{"formula": "tetragonal Fr₄MnCl₆", "sg": "P4/m", "xc": "r2SCAN+U+rVV10", "magnetic moment per atom [μ_B/atom]": 0.0}
{"formula": "Zr6AlGe", "sg": "Cm", "xc": "DFT (r2SCAN)", "remark": "the magnetic order is undecided", "magnetic moment per atom [μ_B/atom]": 0.0}
{"formula": "zinc blende SnC", "xc": "r2SCAN+rVV10", "magnetic moment per atom [μ_B/atom]": 0.0}
{"formula": "cubic TaAl", "sg": "Fd3̄m", "xc": "r2SCAN+rVV10", "magnetic moment per atom [μ_B/atom]": 0.0}
{"formula": "orthorhombic Zn₃NiS₅", "sg": "Pmn2₁", "xc": "r2SCAN+rVV10", "remark": "the magnetic order is undecided", "magnetic moment per atom [μ_B/atom]": 0.0}
{"formula": "ThN", "sg": "P63/mmc", "xc": "DFT (r2SCAN)", "magnetic moment per atom [μ_B/atom]": 0.0}
{"formula": "SrNbWO6", "sg": "P4/nmm", "xc": "DFT (r2SCAN)", "magnetic moment per atom [μ_B/atom]": 0.0}
{"formula": "orthorhombic CrVO₄", "sg": "Pmn2₁", "xc": "r2SCAN+U", "magnetic moment per atom [μ_B/atom]": 0.5}